RPBE//r2SCAN+rVV10 predicts that the reaction Cl(g) → Cl(surface) on Rh(100) + 20.9 Cl/nm² (adsorbed on the bare surface) (cell area 1.15 nm²) (remark: r2SCAN+rVV10 missed its lab check; a rebuilt layer, which a real surface needn't reach; r2SCAN+rVV10's magnetism here may be an artefact) has an average reaction energy from zero to this coverage of -2.02 eV.
LAK on r2SCAN geometries gives an O atom (bonded to 2 Ga and 1 Zn; 3.85 Å from the defect) at interstitial H (charge +1; as a hydroxyl; nearest metals Ga at 2.4 Å, In at 2.6 Å, Zn at 2.7 Å, Ga at 2.9 Å and Zn at 3.4 Å) in amorphous InGaZnO4 of low density (5.24 g/cm³) (remark: such values missed their lab check; a learned potential made the glass) a C_Q(¹⁷O) of 5.06 MHz.
r2SCAN ΔSCF gives the Li_Al-Ga_Al associate in wurtzite aluminum nitride (P63mc) (charge -2, atom: Ga with 4 N at 1.88 to 1.98 Å, part of the defect) (remark: such values missed their lab check, which had only other elements) a ΔE_B(Ga 2p) relative to Ga_Al (q = 0) of -1.17 eV, an initial-state component of the Ga 2p XPS chemical shift, referenced to gallium substituting for aluminum in the 0 charge state of -1.16 eV and a Ga 2p XPS shift due to final-state effects (referenced to gallium substituting for aluminum in the 0 charge state) of -0.01 eV.
DD-r2SCAN gives the point defect B_C in 3C-silicon carbide (total spin moment of 2 μB in the +1 charge state and 1 μB in the 0 charge state) (remark: such values missed their lab check) a vertical luminescence energy for conduction-band electron capture, initial defect charge +1 of 1.91 eV, a vertical electron photoionization energy of the defect in charge state 0 of 2.60 eV and a vertical optical ionization energy, hole to the valence band, initial charge state +1 of 0.70 eV.
r²SCAN predicts that In at the Σ5 (001) twist grain boundary in bcc Mo (substituting on the most open Mo site, one solute atom per 0.99 nm²) (remark: this method missed its lab check) has a segregation energy relative to a substitutional site in bulk Mo (negative = favorable segregation) of -0.75 eV.
PBEsol predicts that the band of the symmetric Si-O stretch of O bonded to C and Si (the higher in wavenumber of 2 such; one mode per cell) at the reacting site after the step Si-H* + SiPh(OMe)3 → Si-SiPh(OMe)2* + MeOH on Si(100)-(2×1)-H phase with all dimers doubly occupied as H–Si–Si–H (simulation cell of 1.2 nm²) (remark: the product may have lower forms) has an ω_harm of 730 cm-1.
TASK on r2SCAN geometries predicts that ZnTe (F-43m) with As on 3.12% of the Te sites (5.6×10²⁰ cm⁻³) (periodic array of neutral dopants, at the undoped r2SCAN+rVV10 lattice, no spin-orbit coupling) (remark: not checked against measurements) has a hole–dopant scattering potential (rms matrix element × cell volume) for states 0.52 Å⁻¹ apart and 0.21 eV from the band edge of 57 eV Å³.
harmonic transition-state theory on optB88-vdW//rev-vdW-DF2 gives the reaction SiH2SiH2SiH2* → SiH2SiH2* + SiH2* on Si-terminated Mo5Si3(110) (remark: the same calculation in rev-vdW-DF2 missed its lab check on barriers; the saddle has no imaginary mode on a rigid slab) a log10 of the rate constant of the forward reaction in s⁻¹ at 200 °C of 1.7, a log10 of the rate constant of the forward reaction in s⁻¹ at 300 °C of 3.7, a log10 of the rate constant of the forward reaction in s⁻¹ at 400 °C of 5.0 and a log10(k_rev/s⁻¹) at 300 °C, per site at unit coverages of 5.1.
HSE06 on r2SCAN geometries gives Re-doped InGaZnO4 (R3m, 11.1% of Zn sites substituted, 1.4×10²¹ cm⁻³) (crystal with separate Ga and Zn layers, periodic neutral impurities, cell held at the host r2SCAN lattice, point group 1 at the dopant, SOC neglected) (remark: this method missed its lab check; another form is close in energy, and other methods may prefer it) a c-axis electron conductivity mass of the pristine host under equivalent rigid-band n-type doping of 0.534 m0 and a m*_opt ⊥ c (undoped host, rigid bands, same n) of 0.424 m0.
HSE06+D3(BJ) predicts that a Se vacancy with added 2 F near the interface of amorphous Al2O3 on monolayer WSe2 (1.6 Å into the monolayer WSe2 from interface 1) (remark: one site in one model; includes a wider rearrangement of the stack; not checked against measurements) has a binding energy (positive if bound) relative to 2 separate atoms of interstitial F 0.1 Å into the amorphous Al2O3 (Fermi level at the VBM of monolayer WSe2) of 2.23 eV and a binding energy (positive if bound) relative to 2 separate atoms of interstitial F 0.1 Å into the amorphous Al2O3 (Fermi level at mid-gap of monolayer WSe2) of 0.48 eV.
DD-PBE0 on HSE06 geometries predicts that the N_O-N_O associate in hexagonal germania (charge -1, spin 1/2, about C1 symmetry, nucleus: O with 2 Ge at 1.73 to 1.77 Å, 2.91 Å from the atom with the most spin) (remark: this charge is never the stable one) has a ¹⁷O isotropic hyperfine coupling constant of -5.37 MHz, an electron–nuclear dipolar coupling constant T for ¹⁷O (A∥ = A_iso + 2T) of -2.65 MHz, a C_Q(¹⁷O) of -7.81 MHz and an integrated spin magnetization in the atom's Voronoi volume of 0.014 electrons.
r2SCAN ΔSCF on r2SCAN+rVV10 geometries gives an O atom (bonded to C and Hf; O-C 1.43 Å, O-Hf 1.97 Å; one of 2 alike) of intact adsorbed Hf(OtBu)4 on OH-terminated amorphous Al2O3 (7.2 OH nm⁻²) (surface coverage 0.45 nm⁻²) (remark: not checked against measurements; one small patch, and a learned potential made the glass; the surface is metastable, as it has a lower form; partly dissociated, with a bond stretched by over 18%; a bond of the surface opens) a core-level O 1s binding-energy shift (relative to O bonded to C and Hf in gaseous Hf(OtBu)4) of -0.80 eV, an initial-state part of the O 1s shift (relative to O bonded to C and Hf in gaseous Hf(OtBu)4) of -0.07 eV and a final-state (screening) part of the O 1s shift (relative to O bonded to C and Hf in gaseous Hf(OtBu)4) of -0.73 eV.
r2SCAN on r2SCAN+rVV10 geometries predicts that Si_In-substituted γ-InSe (R3m) at an Si fraction of 2% on the In site, 3.4×10²⁰ cm⁻³ (layered bulk, q = 0 dopants in a periodic supercell, site adjacent to 3 Se and 1 In on the −z side of its layer, cell fixed at the host r2SCAN+rVV10 lattice, dopant site 3m, spin-orbit coupling not included) (remark: not checked against measurements; another form is close in energy, and other methods may prefer it) has an E_F − E_C (rigid-band approximation, undoped host at the same electron concentration) of 0.726 eV and a Fermi-level density of states N(E_F) for the same number of electrons in rigid host bands of 3.5e+21 per eV per cm³.
G0W0@ωB97X-D3(BJ)//ωB97X-D3(BJ) predicts that gaseous NbCl5(thf) (name: pentachloro(tetrahydrofuran)niobium) (remark: not checked against measurements) has an electron binding energy of occupied level 1, numbered downward from the highest with degenerate levels taken together of 10.4 eV, an electron binding energy of occupied level 2, numbered downward from the highest with degenerate levels taken together of 11.0 eV, an electron binding energy of occupied level 3, numbered downward from the highest with degenerate levels taken together of 11.1 eV, an electron binding energy of occupied level 4, numbered downward from the highest with degenerate levels taken together of 11.3 eV, an electron binding energy of occupied level 5, numbered downward from the highest with degenerate levels taken together of 11.5 eV and an electron binding energy of occupied level 6, numbered downward from the highest with degenerate levels taken together of 12.4 eV.
RPBE//rev-vdW-DF2 predicts that SiH2I2 on the Si-terminated PtSi(011) surface (axes b < a < c) with a precoverage of 10.1 F per nm² (A = 1.58 nm²) (remark: the same calculation in rev-vdW-DF2 missed its lab check on clean surfaces; the surface itself rearranges; the layer rearranges into a lower form than its reference; an adsorbed state may be short-lived; it may split as it lands; the layer has a lower arrangement that the search missed; may include a further rebuilding of the surface; it binds differently on the clean surface) has an E_ads − E_ads(clean surface), positive if weaker of -0.04 eV.
transition-state theory on RPBE//r2SCAN+rVV10 predicts that the reaction (O)2Ta(NMe2)3* + H2O → (O)2Ta(NMe2)2(OH)* + HNMe2 (co-reactant's ligand exchange; following O-H* + Ta(NMe2)5 → O-Ta(NMe2)4* + HNMe2 and then O-H* + O-Ta(NMe2)4* → (O)2Ta(NMe2)3* + HNMe2; the grafted Ta is bonded to two O of the surface) on OH-terminated amorphous SiO2 (4.1 OH nm⁻²) (simulation cell of area 1.45 nm²) (remark: r2SCAN+rVV10 missed its lab check on barriers; a higher saddle may lie on the way; one patch of a glass that a learned potential made) has a log10 of the barrier-crossing rate in s⁻¹ per vacant site from the gas phase at 100 °C and 1 Torr of -3.7, a log10 of the barrier-crossing rate in s⁻¹ per vacant site from the gas phase at 200 °C and 1 Torr of -2.5, a log10 of the barrier-crossing rate in s⁻¹ per vacant site from the gas phase at 300 °C and 1 Torr of -1.8, a log10 of the barrier-crossing rate in s⁻¹ per vacant site from the gas phase at 400 °C and 1 Torr of -1.2, a decadic logarithm of the unimolecular rate constant (s⁻¹) for reaction of the adsorbed complex at 100 °C of 4.2 and a decadic logarithm of the unimolecular rate constant (s⁻¹) for reaction of the adsorbed complex at 200 °C of 5.9.
PBEsol ΔSCF on r2SCAN+rVV10 geometries gives a Cl atom (bonded to Mo, and to C of the surface) of intact adsorbed MoO2Cl2 on bare diamond(100), with symmetric dimers (2×1) (coverage 0.99 per nm²) (remark: not checked against measurements; partly dissociated, with a bond stretched by over 18%) a Cl 2p3/2 core-electron binding energy shift (ΔCEBE) relative to Cl bound to Mo in an isolated MoO2Cl2 molecule of -0.97 eV.
r2SCAN+rVV10 predicts that one Sr atom on free-standing monolayer 1H-MoSe2 with O in place of one Se of the upper face (remark: not checked against measurements; assumes that the spin changes freely) has a through-sheet diffusion barrier from above, starting at the landing site of 5.52 eV and an energy barrier for penetration through the sheet from below, measured from the landing site of 4.36 eV.
LAK on r2SCAN geometries gives a Zn atom (bonded to 4 O; 3.84 Å from the defect) at an O vacancy with one H 2.0 Å away (charge -1; as H on metal; the missing O was bonded to 1 In and 2 Ga; the metals nearest to the vacant site are Ga at 1.5 Å, In at 1.6 Å, Ga at 2.3 Å, Ga at 3.3 Å and Zn at 3.6 Å) in amorphous In-Ga-Zn oxide (In:Ga:Zn = 1:4:1) (remark: such values missed their lab check; a learned potential made the glass; metals trap two of the electrons, and in HSE06 such forms are almost never as stable as charge +1) a ⁶⁷Zn NMR quadrupolar coupling parameter C_Q of 29.9 MHz.
r²SCAN predicts that vacancy-assisted calcium migration in diniobium nitride (P-31m) (substitutional on the Nb site, paired with V_Nb) (remark: not checked against measurements; activation energies built on it missed their lab check) has a migration barrier within the (001) plane of 3.55 eV, an E_m (3D), upper bound of 3.84 eV and an E_saddle,max (solute hops) − E_min (solute–vacancy pair) of 1.81 eV.
r²SCAN gives an O atom (bonded to 2 In and 2 Zn; 3.06 Å from the defect) at an O vacancy holding one H (charge +1; as H on metal; the missing O was bonded to 3 In; nearest metals In at 2.0 Å, In at 2.3 Å, In at 3.4 Å, In at 3.6 Å and In at 3.8 Å) in amorphous In-Zn-O with In:Zn = 2:1 (remark: not checked against measurements; a learned potential made the glass; without the cell's charged background, about 0.2 eV higher per unit of positive charge; with the core hole its sign may differ) an O 1s XPS binding energy shift (initial-state approximation) referenced to the mean of all O sites in the defect-free film of 0.35 eV and a ΔE_B(O 1s, initial state) with respect to the same site in the defect-free cell of 0.00 eV.
PBEsol predicts that the band of the symmetric N-H stretch of NH2 bonded to two Hf (2 modes per cell) at the reacting site before the step N-H* + MoO2Cl2 → N-MoO2Cl* + HCl on aminated monoclinic HfO2(001) bearing 3.8 μ-NH2 and 3.8 μ-OH per nm² (simulation cell of 1.1 nm²) (remark: not checked against measurements; rough, from few k-points) has an integrated IR absorption intensity per cell, summed over both in-plane polarisations of 0.5 km/mol.
r2SCAN on r2SCAN+rVV10 geometries gives a surface Zr atom (bonded to 6 O, and to C of the adsorbate; 1.6 Å below the adsorbate-free surface's top heavy atom) beside intact adsorbed Ru(EtCp)2 on hydroxylated monoclinic ZrO2 (-111) facet with 4.5 μ-OH groups per nm² (surface coverage 0.75 nm⁻²) a ground-state partial charge on Zr from Bader analysis of 2.62 e and a QTAIM charge of Zr in the presence of the core hole, including the hole's charge of 2.66 e.
r²SCAN gives the S_P-C_P associate in zinc-blende indium(III) phosphide (F-43m) (q = 0) a mean QTAIM charge q(P) of 2 atoms 5.4 Å from the centre of the defect of -0.83 e, a Bader atomic charge at a single P site (distance to defect centre: 6.2 Å) of -0.83 e and a Bader atomic charge at a single P site (distance to defect centre: 6.3 Å) of -0.82 e.